Relaxed structures from a DFT study of As substituting for Si at the coincidence interface of tetragonal MoSi2(110) with N-terminated TiN(111)

They can include metastable forms and reference structures, such as a clean host or a free molecule. Learned potentials proposed many of the starting structures, and made any amorphous part.

A periodic cell (AsMo26N36Si51Ti27), relaxed in r2SCAN with the first 30 atoms held:
141
Lattice="9.0347 0 0 4.4959 7.8367 0 1.022 0.5919 23.6454" pbc="T T T"
Ti 1.481 0.875 19.153
Ti 4.508 0.895 19.246
Ti 7.517 0.874 19.198
Ti 2.994 3.488 19.2
Ti 5.972 3.499 19.177
Ti 9.009 3.476 19.153
Ti 4.486 6.066 19.177
Ti 10.533 6.091 19.246
Ti 7.482 6.087 19.255
N 4.514 2.606 20.216
N 9.011 5.101 20.225
N 6.029 5.245 20.211
N 12.02 5.245 20.216
N 7.388 7.903 20.225
N 10.524 2.616 20.314
N 10.594 7.89 20.313
N 7.52 2.629 20.369
N 13.536 7.84 20.369
Mo 9.047 1.76 21.849
Si 6.799 3.035 22.034
Si 11.227 3.023 22.005
Si 9.047 4.551 21.963
Si 13.53 7.013 22.034
Si 6.929 8.209 21.963
Si 11.17 8.223 22.036
Mo 4.515 1.828 22.251
Mo 6.718 5.645 22.257
Mo 11.346 5.633 22.251
Si 4.536 4.381 22.397
Si 8.975 6.952 22.472
Si 6.912 0.524 0.719
Si 9.1 1.791 0.66
Mo 6.877 3.104 0.747
Mo 4.594 7.047 0.747
Si 2.356 0.535 0.771
Si 4.619 1.803 0.774
Mo 2.339 3.108 0.821
Si 4.633 4.437 0.824
Si 9.15 4.403 0.771
Si 11.376 5.736 0.774
Mo 9.143 7.049 0.818
Si 6.838 5.714 0.863
Mo 3.493 1.154 3.045
Mo 8.01 1.16 3.026
Si 5.768 2.47 3.02
Si 10.266 2.467 3.041
Si 3.456 3.755 3.042
Si 7.989 3.753 3.028
Mo 5.735 5.075 3.047
Mo 10.253 5.082 3.046
Si 8.015 6.396 3.049
Si 12.527 6.4 3.02
Si 5.71 7.689 3.028
Si 10.249 7.69 3.051
Si 2.371 0.514 5.3
Si 6.905 0.52 5.297
Si 4.607 1.806 5.301
Si 9.122 1.804 5.314
Mo 2.35 3.115 5.297
Mo 6.878 3.11 5.303
Si 4.616 4.427 5.305
Si 9.139 4.427 5.3
Si 6.852 5.722 5.297
Si 11.373 5.723 5.301
Mo 4.599 7.045 5.303
Mo 9.125 7.039 5.294
Mo 3.481 1.164 7.541
Mo 5.732 5.073 7.533
Mo 10.256 5.066 7.541
Si 7.998 6.386 7.53
Si 10.262 7.697 7.537
Mo 8.014 1.162 7.631
Si 5.748 2.474 7.578
Si 10.26 2.463 7.6
Si 3.458 3.756 7.578
Si 7.994 3.773 7.592
Si 12.52 6.38 7.578
Si 5.729 7.683 7.592
Mo 9.152 7.054 9.673
Si 2.467 0.418 9.848
Si 4.566 1.807 9.806
Mo 2.372 3.127 9.829
Mo 6.825 3.182 9.813
Si 4.615 4.426 9.76
Si 9.104 4.558 9.848
Si 6.889 5.744 9.765
Si 11.353 5.688 9.806
Mo 4.635 6.963 9.813
Si 9.155 1.824 9.941
As 6.921 0.53 10.058
Mo 1.396 0.937 12.003
Mo 9.021 3.37 12.004
Si 3.062 3.527 12.139
Si 6.05 3.513 12.144
Si 4.538 6.126 12.144
Si 9.103 7.026 12.103
N 4.536 2.821 12.969
N 5.875 5.156 13.008
N 12.219 5.157 12.969
N 7.349 2.716 13.116
N 10.739 2.741 13.099
N 9.038 5.358 13.06
N 13.527 7.648 13.116
N 7.626 7.799 13.059
N 10.386 7.768 13.192
Ti 9.021 1.745 14.114
Ti 6.008 1.654 14.237
Ti 11.94 7.013 14.238
Ti 3.043 1.681 14.292
Ti 7.596 4.425 14.275
Ti 10.486 4.427 14.294
Ti 6.099 7.013 14.274
Ti 4.515 4.368 14.47
Ti 8.975 6.949 14.508
N 7.52 0.876 15.434
N 1.496 0.882 15.463
N 4.513 0.903 15.539
N 3.005 3.494 15.519
N 6.011 3.491 15.523
N 9.024 3.484 15.463
N 4.499 6.101 15.523
N 10.544 6.09 15.54
N 7.481 6.087 15.57
Ti 7.5 2.608 16.673
Ti 10.538 2.623 16.66
Ti 6.034 5.248 16.727
Ti 10.494 7.831 16.747
Ti 13.508 7.834 16.674
Ti 4.503 2.614 16.751
Ti 9.02 5.246 16.755
Ti 12.021 5.231 16.752
Ti 7.518 7.84 16.755
N 6.034 1.745 17.945
N 9.009 1.739 17.927
N 2.986 1.751 17.939
N 7.517 4.339 17.932
N 10.52 4.344 17.939
N 5.984 6.987 17.932
N 12.03 6.991 17.945
N 4.497 4.358 17.963
N 9.009 6.971 18.002

A periodic cell (AsMo26N36Si51Ti27), relaxed in r2SCAN with the first 30 atoms held:
141
Lattice="9.0347 0 0 4.4959 7.8367 0 1.022 0.5919 23.6454" pbc="T T T"
Ti 1.481 0.875 19.153
Ti 4.508 0.895 19.246
Ti 7.517 0.874 19.198
Ti 2.994 3.488 19.2
Ti 5.972 3.499 19.177
Ti 9.009 3.476 19.153
Ti 4.486 6.066 19.177
Ti 10.533 6.091 19.246
Ti 7.482 6.087 19.255
N 4.514 2.606 20.216
N 9.011 5.101 20.225
N 6.029 5.245 20.211
N 12.02 5.245 20.216
N 7.388 7.903 20.225
N 10.524 2.616 20.314
N 10.594 7.89 20.313
N 7.52 2.629 20.369
N 13.536 7.84 20.369
Mo 9.047 1.76 21.849
Si 6.799 3.035 22.034
Si 11.227 3.023 22.005
Si 9.047 4.551 21.963
Si 13.53 7.013 22.034
Si 6.929 8.209 21.963
Si 11.17 8.223 22.036
Mo 4.515 1.828 22.251
Mo 6.718 5.645 22.257
Mo 11.346 5.633 22.251
Si 4.536 4.381 22.397
Si 8.975 6.952 22.472
Si 6.913 0.521 0.718
Si 9.102 1.789 0.659
Mo 6.879 3.102 0.746
Mo 4.596 7.045 0.746
Si 2.357 0.533 0.771
Si 4.62 1.801 0.774
Mo 2.341 3.107 0.82
Si 4.634 4.434 0.824
Si 9.151 4.401 0.77
Si 11.377 5.733 0.774
Mo 9.144 7.047 0.818
Si 6.839 5.712 0.863
Mo 3.496 1.15 3.046
Mo 8.012 1.155 3.022
Si 5.77 2.466 3.02
Si 10.27 2.463 3.04
Si 7.992 3.749 3.026
Si 3.459 3.751 3.043
Mo 5.737 5.071 3.045
Mo 10.255 5.077 3.046
Si 8.018 6.391 3.049
Si 12.529 6.395 3.017
Si 5.713 7.684 3.028
Si 10.251 7.685 3.049
Si 2.374 0.508 5.3
Si 6.908 0.514 5.294
Si 4.608 1.8 5.303
Si 9.127 1.799 5.309
Mo 2.356 3.104 5.302
Mo 6.878 3.109 5.295
Si 4.619 4.419 5.308
Si 9.143 4.419 5.302
Si 6.854 5.713 5.297
Si 11.376 5.715 5.296
Mo 4.605 7.032 5.297
Mo 9.126 7.035 5.296
Mo 5.732 5.061 7.539
Mo 10.26 5.058 7.542
Si 7.999 6.372 7.527
Si 10.278 7.687 7.536
Mo 3.496 1.158 7.573
Mo 8.027 1.16 7.58
Si 5.759 2.467 7.566
Si 10.261 2.455 7.615
Si 3.461 3.751 7.591
Si 7.998 3.76 7.589
Si 12.522 6.37 7.573
Si 5.728 7.675 7.575
Mo 9.145 7.035 9.667
Si 2.388 0.361 9.809
Si 6.938 0.434 9.837
Mo 2.364 3.126 9.84
Mo 6.83 3.161 9.813
Si 4.6 4.464 9.812
Si 9.106 4.522 9.833
Si 6.895 5.711 9.763
Si 11.341 5.723 9.816
Mo 4.628 6.966 9.8
As 4.599 1.739 9.95
Si 9.032 1.752 10.013
Mo 1.413 0.933 12.005
Mo 9.013 3.374 12.019
Si 6.036 3.533 12.14
Si 3.069 3.563 12.14
Si 4.532 6.137 12.138
Si 9.12 6.998 12.103
N 4.53 2.836 12.977
N 5.873 5.168 13.011
N 12.214 5.176 12.977
N 7.342 2.723 13.114
N 10.739 2.745 13.086
N 9.041 5.355 13.057
N 13.531 7.66 13.118
N 7.631 7.794 13.055
N 10.388 7.768 13.187
Ti 9.015 1.744 14.113
Ti 6.008 1.662 14.233
Ti 11.936 7.018 14.235
Ti 3.039 1.69 14.284
Ti 7.593 4.429 14.277
Ti 10.49 4.423 14.302
Ti 6.102 7.012 14.272
Ti 4.515 4.375 14.475
Ti 8.967 6.957 14.504
N 7.518 0.88 15.434
N 1.495 0.885 15.461
N 4.512 0.907 15.537
N 3.004 3.496 15.519
N 6.01 3.494 15.524
N 9.022 3.486 15.464
N 4.498 6.106 15.525
N 10.541 6.095 15.54
N 7.482 6.09 15.573
Ti 4.5 2.616 16.748
Ti 7.498 2.609 16.673
Ti 10.538 2.626 16.66
Ti 6.035 5.251 16.726
Ti 10.495 7.833 16.748
Ti 13.507 7.836 16.674
Ti 9.019 5.249 16.756
Ti 12.02 5.233 16.753
Ti 7.517 7.841 16.754
N 6.032 1.746 17.945
N 9.009 1.74 17.927
N 2.986 1.752 17.939
N 7.517 4.341 17.932
N 10.519 4.346 17.939
N 5.984 6.988 17.931
N 12.03 6.993 17.945
N 4.497 4.359 17.963
N 9.009 6.973 18.001

A periodic cell (AsMo26N36Si51Ti27), relaxed in r2SCAN with the first 30 atoms held:
141
Lattice="9.0347 0 0 4.4959 7.8367 0 1.022 0.5919 23.6454" pbc="T T T"
Ti 1.481 0.875 19.153
Ti 4.508 0.895 19.246
Ti 7.517 0.874 19.198
Ti 2.994 3.488 19.2
Ti 5.972 3.499 19.177
Ti 9.009 3.476 19.153
Ti 4.486 6.066 19.177
Ti 10.533 6.091 19.246
Ti 7.482 6.087 19.255
N 4.514 2.606 20.216
N 9.011 5.101 20.225
N 6.029 5.245 20.211
N 12.02 5.245 20.216
N 7.388 7.903 20.225
N 10.524 2.616 20.314
N 10.594 7.89 20.313
N 7.52 2.629 20.369
N 13.536 7.84 20.369
Mo 9.047 1.76 21.849
Si 6.799 3.035 22.034
Si 11.227 3.023 22.005
Si 9.047 4.551 21.963
Si 13.53 7.013 22.034
Si 6.929 8.209 21.963
Si 11.17 8.223 22.036
Mo 4.515 1.828 22.251
Mo 6.718 5.645 22.257
Mo 11.346 5.633 22.251
Si 4.536 4.381 22.397
Si 8.975 6.952 22.472
Si 6.912 0.524 0.715
Si 9.101 1.792 0.658
Mo 6.878 3.105 0.745
Mo 4.595 7.047 0.745
Si 2.356 0.535 0.769
Si 4.619 1.803 0.772
Mo 2.34 3.109 0.819
Si 4.633 4.437 0.823
Si 9.151 4.404 0.769
Si 11.376 5.736 0.772
Mo 9.143 7.049 0.817
Si 6.839 5.714 0.862
Mo 3.494 1.155 3.043
Mo 8.011 1.161 3.022
Si 5.77 2.471 3.015
Si 10.267 2.468 3.037
Si 3.457 3.756 3.039
Si 7.99 3.754 3.025
Mo 5.736 5.076 3.045
Mo 10.254 5.082 3.043
Si 8.017 6.397 3.048
Si 12.528 6.401 3.016
Si 5.711 7.689 3.025
Si 10.25 7.691 3.046
Si 2.373 0.516 5.298
Si 6.905 0.52 5.293
Si 4.609 1.807 5.292
Si 9.122 1.804 5.307
Mo 2.351 3.115 5.296
Mo 6.874 3.118 5.297
Si 4.617 4.427 5.302
Si 9.142 4.428 5.298
Si 6.851 5.722 5.297
Si 11.374 5.725 5.292
Mo 4.604 7.037 5.297
Mo 9.129 7.041 5.289
Mo 3.485 1.164 7.54
Mo 10.257 5.07 7.54
Si 8.004 6.39 7.511
Si 10.269 7.701 7.543
Mo 8.021 1.167 7.587
Si 5.751 2.476 7.574
Si 10.258 2.462 7.602
Si 3.453 3.753 7.571
Si 7.999 3.765 7.582
Mo 5.74 5.078 7.557
Si 12.523 6.383 7.574
Si 5.725 7.691 7.582
Mo 9.146 7.051 9.673
Si 2.469 0.513 9.834
Si 4.632 1.767 9.816
Mo 2.369 3.125 9.83
Mo 6.814 3.17 9.806
Si 4.544 4.386 9.767
Si 9.187 4.512 9.834
Si 11.351 5.766 9.817
Mo 4.619 6.959 9.806
Si 6.871 0.501 9.862
As 6.876 5.736 9.861
Si 9.014 1.742 10.008
Mo 1.389 0.946 12.001
Mo 9.026 3.361 12.002
Si 3.06 3.526 12.141
Si 6.038 3.496 12.147
Si 4.517 6.123 12.147
Si 9.114 7.033 12.108
N 4.529 2.814 12.974
N 5.865 5.15 13.002
N 12.209 5.153 12.975
N 7.351 2.719 13.118
N 10.736 2.739 13.104
N 9.038 5.362 13.064
N 13.531 7.649 13.119
N 7.628 7.798 13.064
N 10.389 7.77 13.194
Ti 9.015 1.742 14.126
Ti 6.009 1.655 14.242
Ti 11.941 7.014 14.242
Ti 3.041 1.68 14.293
Ti 7.591 4.43 14.276
Ti 10.484 4.426 14.294
Ti 6.101 7.006 14.276
Ti 4.514 4.368 14.473
Ti 8.973 6.948 14.512
N 7.519 0.875 15.44
N 1.495 0.88 15.463
N 4.513 0.903 15.541
N 3.004 3.493 15.522
N 6.01 3.491 15.524
N 9.022 3.484 15.464
N 4.497 6.101 15.523
N 10.544 6.09 15.542
N 7.48 6.086 15.572
Ti 7.498 2.609 16.675
Ti 10.539 2.624 16.662
Ti 6.033 5.248 16.725
Ti 13.508 7.832 16.675
Ti 4.502 2.613 16.752
Ti 9.017 5.246 16.753
Ti 12.02 5.231 16.752
Ti 7.516 7.837 16.753
Ti 10.494 7.831 16.751
N 6.033 1.745 17.946
N 9.009 1.739 17.927
N 2.986 1.751 17.939
N 7.516 4.339 17.933
N 10.519 4.344 17.939
N 5.984 6.987 17.932
N 12.03 6.99 17.946
N 4.497 4.358 17.964
N 9.01 6.971 18.003

A periodic cell (AsMo26N36Si51Ti27), relaxed in r2SCAN with the first 30 atoms held:
141
Lattice="9.0347 0 0 4.4959 7.8367 0 1.022 0.5919 23.6454" pbc="T T T"
Ti 1.481 0.875 19.153
Ti 4.508 0.895 19.246
Ti 7.517 0.874 19.198
Ti 2.994 3.488 19.2
Ti 5.972 3.499 19.177
Ti 9.009 3.476 19.153
Ti 4.486 6.066 19.177
Ti 10.533 6.091 19.246
Ti 7.482 6.087 19.255
N 4.514 2.606 20.216
N 9.011 5.101 20.225
N 6.029 5.245 20.211
N 12.02 5.245 20.216
N 7.388 7.903 20.225
N 10.524 2.616 20.314
N 10.594 7.89 20.313
N 7.52 2.629 20.369
N 13.536 7.84 20.369
Mo 9.047 1.76 21.849
Si 6.799 3.035 22.034
Si 11.227 3.023 22.005
Si 9.047 4.551 21.963
Si 13.53 7.013 22.034
Si 6.929 8.209 21.963
Si 11.17 8.223 22.036
Mo 4.515 1.828 22.251
Mo 6.718 5.645 22.257
Mo 11.346 5.633 22.251
Si 4.536 4.381 22.397
Si 8.975 6.952 22.472
Si 6.913 0.522 0.714
Si 9.102 1.79 0.657
Mo 6.879 3.103 0.743
Mo 4.596 7.046 0.744
Si 2.357 0.534 0.768
Si 4.62 1.802 0.771
Mo 2.341 3.107 0.818
Si 4.634 4.435 0.822
Si 9.152 4.402 0.768
Si 11.377 5.734 0.771
Mo 9.144 7.048 0.816
Si 6.839 5.712 0.861
Mo 3.496 1.152 3.042
Mo 8.013 1.158 3.019
Si 5.772 2.468 3.014
Si 10.269 2.464 3.036
Si 3.458 3.752 3.037
Si 7.992 3.75 3.022
Mo 5.738 5.072 3.042
Mo 10.255 5.079 3.042
Si 8.019 6.394 3.045
Si 12.529 6.397 3.011
Si 5.713 7.686 3.023
Si 10.252 7.687 3.044
Si 2.378 0.513 5.294
Si 6.908 0.514 5.289
Si 4.612 1.803 5.29
Si 9.125 1.8 5.305
Mo 2.355 3.109 5.295
Mo 6.879 3.11 5.295
Si 4.617 4.422 5.297
Si 9.145 4.423 5.297
Si 6.855 5.717 5.287
Si 11.375 5.718 5.293
Mo 4.603 7.034 5.289
Mo 9.129 7.037 5.29
Mo 5.733 5.07 7.528
Mo 10.261 5.066 7.545
Si 8.005 6.371 7.513
Si 5.716 7.673 7.543
Si 10.271 7.694 7.539
Mo 3.484 1.156 7.55
Mo 8.03 1.159 7.587
Si 5.757 2.469 7.562
Si 10.262 2.466 7.602
Si 3.457 3.748 7.577
Si 8.001 3.764 7.585
Si 12.522 6.374 7.571
Si 6.884 5.672 9.747
Mo 9.147 7.048 9.666
Si 6.88 0.479 9.849
Si 4.679 1.807 9.805
Mo 2.388 3.134 9.836
Mo 6.826 3.162 9.8
Si 4.599 4.42 9.761
Si 9.129 4.538 9.848
Si 11.36 5.738 9.822
Mo 4.63 6.956 9.804
As 2.477 0.422 9.886
Si 8.968 1.754 10.037
Mo 1.387 0.935 12.02
Mo 9.019 3.378 12.023
Si 3.061 3.531 12.145
Si 6.05 3.506 12.142
Si 4.53 6.135 12.143
Si 9.124 7.022 12.107
N 4.534 2.822 12.973
N 5.871 5.158 13.005
N 12.216 5.161 12.972
N 7.347 2.72 13.126
N 10.732 2.742 13.107
N 9.04 5.367 13.061
N 13.52 7.656 13.129
N 7.626 7.803 13.055
N 10.389 7.771 13.196
Ti 9.012 1.75 14.138
Ti 6.004 1.657 14.242
Ti 11.943 7.017 14.244
Ti 3.04 1.685 14.296
Ti 7.592 4.432 14.274
Ti 10.485 4.425 14.3
Ti 6.1 7.016 14.271
Ti 4.515 4.372 14.471
Ti 8.974 6.948 14.514
N 7.516 0.878 15.443
N 1.493 0.883 15.467
N 4.511 0.905 15.541
N 3.003 3.495 15.521
N 6.009 3.494 15.525
N 9.021 3.487 15.469
N 4.498 6.103 15.525
N 10.544 6.092 15.543
N 7.478 6.09 15.572
Ti 7.496 2.611 16.677
Ti 10.539 2.626 16.666
Ti 6.033 5.249 16.727
Ti 13.507 7.832 16.678
Ti 4.501 2.616 16.753
Ti 9.017 5.248 16.757
Ti 12.018 5.231 16.753
Ti 7.517 7.841 16.755
Ti 10.491 7.835 16.751
N 6.032 1.746 17.947
N 9.008 1.74 17.928
N 2.985 1.752 17.941
N 7.515 4.34 17.933
N 10.518 4.346 17.941
N 5.984 6.988 17.933
N 12.029 6.991 17.946
N 4.496 4.36 17.964
N 9.009 6.972 18.004

A periodic cell (AsMo26N36Si51Ti27), relaxed in r2SCAN with the first 30 atoms held:
141
Lattice="9.0347 0 0 4.4959 7.8367 0 1.022 0.5919 23.6454" pbc="T T T"
Ti 1.481 0.875 19.153
Ti 4.508 0.895 19.246
Ti 7.517 0.874 19.198
Ti 2.994 3.488 19.2
Ti 5.972 3.499 19.177
Ti 9.009 3.476 19.153
Ti 4.486 6.066 19.177
Ti 10.533 6.091 19.246
Ti 7.482 6.087 19.255
N 4.514 2.606 20.216
N 9.011 5.101 20.225
N 6.029 5.245 20.211
N 12.02 5.245 20.216
N 7.388 7.903 20.225
N 10.524 2.616 20.314
N 10.594 7.89 20.313
N 7.52 2.629 20.369
N 13.536 7.84 20.369
Mo 9.047 1.76 21.849
Si 6.799 3.035 22.034
Si 11.227 3.023 22.005
Si 9.047 4.551 21.963
Si 13.53 7.013 22.034
Si 6.929 8.209 21.963
Si 11.17 8.223 22.036
Mo 4.515 1.828 22.251
Mo 6.718 5.645 22.257
Mo 11.346 5.633 22.251
Si 4.536 4.381 22.397
Si 8.975 6.952 22.472
Si 6.911 0.523 0.714
Si 9.099 1.791 0.656
Mo 6.877 3.104 0.745
Mo 4.593 7.047 0.746
Si 2.355 0.534 0.769
Si 4.618 1.802 0.772
Mo 2.338 3.108 0.818
Si 4.632 4.436 0.822
Si 9.149 4.403 0.769
Si 11.375 5.735 0.772
Mo 9.142 7.048 0.817
Si 6.837 5.713 0.861
Mo 3.491 1.153 3.043
Mo 8.008 1.159 3.022
Si 5.766 2.469 3.015
Si 10.265 2.466 3.035
Si 3.455 3.755 3.035
Si 7.987 3.752 3.024
Mo 5.733 5.074 3.044
Mo 10.251 5.081 3.043
Si 8.014 6.395 3.046
Si 12.525 6.399 3.015
Si 5.708 7.687 3.024
Si 10.247 7.688 3.046
Si 2.369 0.512 5.297
Si 6.9 0.517 5.29
Si 4.603 1.806 5.294
Si 9.116 1.801 5.301
Mo 2.348 3.113 5.292
Mo 6.872 3.111 5.296
Si 4.613 4.425 5.301
Si 9.137 4.426 5.297
Si 6.847 5.719 5.291
Si 11.371 5.72 5.294
Mo 4.597 7.038 5.296
Mo 9.122 7.037 5.293
Mo 3.477 1.163 7.546
Mo 5.723 5.068 7.534
Mo 10.253 5.063 7.546
Si 7.991 6.382 7.518
Si 10.261 7.697 7.531
Mo 8.022 1.167 7.596
Si 5.747 2.472 7.573
Si 10.274 2.471 7.557
Si 3.452 3.752 7.58
Si 7.987 3.773 7.583
Si 12.518 6.38 7.573
Si 5.726 7.677 7.583
Mo 9.139 7.047 9.661
Si 6.814 0.467 9.837
Si 4.601 1.782 9.818
Mo 2.373 3.127 9.842
Mo 6.808 3.172 9.806
Si 4.591 4.413 9.767
Si 6.868 5.731 9.754
Si 11.349 5.731 9.818
Mo 4.618 6.953 9.806
Si 2.484 0.404 9.853
Si 9.101 4.58 9.854
As 8.988 1.727 10.081
Mo 1.441 0.92 12.045
Mo 9.029 3.419 12.046
Si 3.062 3.527 12.143
Si 6.051 3.505 12.146
Si 4.531 6.13 12.146
Si 9.131 7.043 12.09
N 4.537 2.821 12.973
N 5.876 5.156 13.005
N 12.219 5.157 12.973
N 7.354 2.713 13.123
N 10.738 2.739 13.106
N 9.049 5.367 13.054
N 13.527 7.653 13.123
N 7.638 7.804 13.053
N 10.396 7.774 13.189
Ti 9.018 1.742 14.13
Ti 6.01 1.656 14.244
Ti 11.941 7.013 14.243
Ti 3.047 1.688 14.305
Ti 7.601 4.424 14.266
Ti 10.494 4.426 14.306
Ti 6.101 7.017 14.265
Ti 4.518 4.37 14.472
Ti 8.967 6.943 14.492
N 7.523 0.877 15.439
N 1.496 0.881 15.468
N 4.516 0.899 15.541
N 3.007 3.495 15.524
N 6.012 3.493 15.525
N 9.023 3.484 15.468
N 4.501 6.101 15.525
N 10.542 6.095 15.541
N 7.483 6.088 15.572
Ti 7.498 2.609 16.677
Ti 10.539 2.623 16.664
Ti 6.035 5.248 16.726
Ti 10.496 7.832 16.747
Ti 13.508 7.831 16.677
Ti 4.502 2.616 16.755
Ti 9.024 5.246 16.757
Ti 12.023 5.229 16.756
Ti 7.52 7.843 16.757
N 6.033 1.745 17.946
N 9.01 1.739 17.928
N 2.987 1.75 17.941
N 7.518 4.341 17.932
N 10.519 4.345 17.941
N 5.986 6.987 17.932
N 12.03 6.99 17.946
N 4.499 4.359 17.964
N 9.009 6.971 18.001

A periodic cell (AsMo26N36Si51Ti27), relaxed in r2SCAN with the first 30 atoms held:
141
Lattice="9.0347 0 0 4.4959 7.8367 0 1.022 0.5919 23.6454" pbc="T T T"
Ti 1.481 0.875 19.153
Ti 4.508 0.895 19.246
Ti 7.517 0.874 19.198
Ti 2.994 3.488 19.2
Ti 5.972 3.499 19.177
Ti 9.009 3.476 19.153
Ti 4.486 6.066 19.177
Ti 10.533 6.091 19.246
Ti 7.482 6.087 19.255
N 4.514 2.606 20.216
N 9.011 5.101 20.225
N 6.029 5.245 20.211
N 12.02 5.245 20.216
N 7.388 7.903 20.225
N 10.524 2.616 20.314
N 10.594 7.89 20.313
N 7.52 2.629 20.369
N 13.536 7.84 20.369
Mo 9.047 1.76 21.849
Si 6.799 3.035 22.034
Si 11.227 3.023 22.005
Si 9.047 4.551 21.963
Si 13.53 7.013 22.034
Si 6.929 8.209 21.963
Si 11.17 8.223 22.036
Mo 4.515 1.828 22.251
Mo 6.718 5.645 22.257
Mo 11.346 5.633 22.251
Si 4.536 4.381 22.397
Si 8.975 6.952 22.472
Si 6.912 0.524 0.715
Si 9.1 1.792 0.657
Mo 6.878 3.104 0.745
Mo 4.594 7.047 0.746
Si 2.356 0.535 0.769
Si 4.619 1.803 0.772
Mo 2.34 3.109 0.819
Si 4.633 4.437 0.822
Si 9.15 4.403 0.769
Si 11.376 5.736 0.772
Mo 9.143 7.049 0.817
Si 6.838 5.714 0.862
Mo 3.494 1.154 3.043
Mo 8.01 1.16 3.023
Si 5.769 2.471 3.015
Si 10.266 2.467 3.035
Si 3.456 3.755 3.041
Si 7.99 3.753 3.025
Mo 5.736 5.075 3.045
Mo 10.253 5.082 3.043
Si 8.017 6.396 3.047
Si 12.527 6.4 3.016
Si 5.711 7.689 3.025
Si 10.249 7.69 3.046
Si 2.371 0.516 5.299
Si 6.905 0.52 5.29
Si 4.606 1.806 5.293
Si 9.123 1.805 5.308
Mo 2.349 3.114 5.291
Mo 6.875 3.118 5.298
Si 4.618 4.428 5.303
Si 9.141 4.425 5.3
Si 6.854 5.723 5.287
Si 11.373 5.722 5.293
Mo 4.604 7.037 5.298
Mo 9.126 7.039 5.293
Mo 3.483 1.167 7.544
Si 3.442 3.747 7.546
Mo 5.723 5.068 7.55
Mo 10.259 5.066 7.544
Si 7.997 6.385 7.516
Si 10.268 7.7 7.537
Mo 8.023 1.168 7.585
Si 5.752 2.462 7.568
Si 10.257 2.461 7.617
Si 7.997 3.768 7.585
Si 12.512 6.39 7.568
Si 5.727 7.687 7.585
Mo 9.141 7.048 9.662
Si 2.449 0.439 9.835
Si 6.885 0.509 9.842
Si 4.62 1.717 9.842
Mo 2.369 3.125 9.842
Mo 6.822 3.17 9.804
As 4.608 4.423 9.828
Si 9.114 4.532 9.836
Si 6.94 5.773 9.757
Si 11.302 5.78 9.842
Mo 4.623 6.967 9.805
Si 9.039 1.756 10.012
Mo 1.404 0.933 12.013
Mo 9.023 3.379 12.013
Si 9.115 7.034 12.093
Si 3.058 3.524 12.15
Si 6.058 3.496 12.156
Si 4.526 6.14 12.156
N 4.536 2.819 12.973
N 5.872 5.154 13.002
N 12.217 5.157 12.973
N 7.356 2.712 13.128
N 10.732 2.736 13.103
N 9.04 5.361 13.055
N 13.527 7.657 13.128
N 7.629 7.8 13.054
N 10.39 7.771 13.189
Ti 9.015 1.742 14.118
Ti 6.006 1.65 14.245
Ti 11.936 7.012 14.246
Ti 3.043 1.683 14.299
Ti 7.596 4.43 14.275
Ti 10.488 4.426 14.3
Ti 6.103 7.01 14.274
Ti 4.516 4.369 14.473
Ti 8.969 6.944 14.497
N 7.52 0.876 15.439
N 1.495 0.881 15.465
N 4.513 0.899 15.541
N 3.005 3.494 15.521
N 6.01 3.492 15.525
N 9.023 3.483 15.465
N 4.499 6.1 15.525
N 10.541 6.092 15.542
N 7.482 6.087 15.573
Ti 7.499 2.608 16.675
Ti 10.538 2.623 16.662
Ti 6.033 5.248 16.727
Ti 10.494 7.831 16.748
Ti 13.507 7.833 16.676
Ti 4.501 2.616 16.753
Ti 9.02 5.247 16.755
Ti 12.022 5.228 16.754
Ti 7.519 7.839 16.754
N 6.033 1.745 17.946
N 9.009 1.738 17.928
N 2.986 1.75 17.939
N 7.517 4.34 17.932
N 10.518 4.345 17.939
N 5.985 6.987 17.932
N 12.029 6.99 17.946
N 4.498 4.358 17.964
N 9.009 6.971 18.002
